NdFeSi2 (space group Cmcm) by DFT-r2SCAN -> states at the Fermi level per eV per atom of its element (Nd 5d) 0.35, states at the Fermi level per eV per atom of its element (Fe 3d) 0.77, states at the Fermi level per eV per atom of its element (Si 3p) 0.12
orthorhombic Ba2ZnSbS5 (space group Cmc2_1, No. 36) by r2SCAN+rVV10 -> states at the Fermi level per eV per atom of its element (Ba 5d) 0.098, states at the Fermi level per eV per atom of its element (Zn 3d) 0.010, states at the Fermi level per eV per atom of its element (Sb 5s) 0.62, states at the Fermi level per eV per atom of its element (Sb 5p) 0.030, states at the Fermi level per eV per atom of its element (S 3p) 0.36
tetragonal LaMg9Pt2 (space group I4_1/amd, No. 141) by DFT-r2SCAN -> states at the Fermi level per eV per atom of its element (La 5d) 1.56, states at the Fermi level per eV per atom of its element (La 4f) 0.15, states at the Fermi level per eV per atom of its element (Pt 5d) 0.23
Ti6CoAs2 (space group P-62m) by DFT-r2SCAN -> states at the Fermi level per eV per atom of its element (Ti 3d) 0.69, states at the Fermi level per eV per atom of its element (Co 3d) 0.54, states at the Fermi level per eV per atom of its element (As 4s) 0.004, states at the Fermi level per eV per atom of its element (As 4p) 0.034
monoclinic Yb2YSbO6 (space group P2_1/c, No. 14) by DFT-r2SCAN -> states at the Fermi level per eV per atom of its element (Yb 5d) 0.004, states at the Fermi level per eV per atom of its element (Yb 4f) 1.13, states at the Fermi level per eV per atom of its element (Y 4d) 0.008, states at the Fermi level per eV per atom of its element (Sb 5s) 0.010, states at the Fermi level per eV per atom of its element (Sb 5p) 0.001, states at the Fermi level per eV per atom of its element (O 2p) 0.004
Sr2Au2SbAs (space group P-6m2) by r2SCAN+rVV10 -> states at the Fermi level per eV per atom of its element (Sr 4d) 0.029, states at the Fermi level per eV per atom of its element (Au 5d) 0.023, states at the Fermi level per eV per atom of its element (Sb 5s) 0.010, states at the Fermi level per eV per atom of its element (Sb 5p) 0.098, states at the Fermi level per eV per atom of its element (As 4s) 0.012, states at the Fermi level per eV per atom of its element (As 4p) 0.060
tetragonal VCoNiGa (space group I-4m2, No. 119) by DFT-r2SCAN -> states at the Fermi level per eV per atom of its element (V 3d) 2.24, states at the Fermi level per eV per atom of its element (Co 3d) 0.31, states at the Fermi level per eV per atom of its element (Ni 3d) 0.32, states at the Fermi level per eV per atom of its element (Ga 4s) 0.011, states at the Fermi level per eV per atom of its element (Ga 4p) 0.089
YSc2Cu4Ge4 (space group Immm) by DFT-r2SCAN -> states at the Fermi level per eV per atom of its element (Y 4d) 0.33, states at the Fermi level per eV per atom of its element (Sc 3d) 0.35, states at the Fermi level per eV per atom of its element (Cu 3d) 0.075, states at the Fermi level per eV per atom of its element (Ge 4s) 0.010, states at the Fermi level per eV per atom of its element (Ge 4p) 0.15
orthorhombic CaPdGe2 (space group Immm, No. 71) by DFT-r2SCAN -> states at the Fermi level per eV per atom of its element (Ca 3d) 0.31, states at the Fermi level per eV per atom of its element (Pd 4d) 0.18, states at the Fermi level per eV per atom of its element (Ge 4s) 0.034, states at the Fermi level per eV per atom of its element (Ge 4p) 0.37
CrFeCoGe (space group Imm2) by DFT-r2SCAN -> states at the Fermi level per eV per atom of its element (Cr 3d) 0.58, states at the Fermi level per eV per atom of its element (Fe 3d) 0.43, states at the Fermi level per eV per atom of its element (Co 3d) 0.34, states at the Fermi level per eV per atom of its element (Ge 4s) 0.014, states at the Fermi level per eV per atom of its element (Ge 4p) 0.096
monoclinic Ba2Sr3Pd2 (space group C2/m, No. 12) by DFT-r2SCAN -> states at the Fermi level per eV per atom of its element (Ba 5d) 0.76, states at the Fermi level per eV per atom of its element (Sr 4d) 0.48, states at the Fermi level per eV per atom of its element (Pd 4d) 0.049
cubic Sr4NiRh3O12 (space group Im-3m, No. 229) by r2SCAN+U -> states at the Fermi level per eV per atom of its element (Sr 4d) 0.055, states at the Fermi level per eV per atom of its element (Ni 3d) 0.055, states at the Fermi level per eV per atom of its element (Rh 4d) 1.01, states at the Fermi level per eV per atom of its element (O 2p) 0.18